Compound, Symmetry, Theory, Volume [Å³/atom]
CdInLiSe₃, "P1, no. 1", r2SCAN, 27.1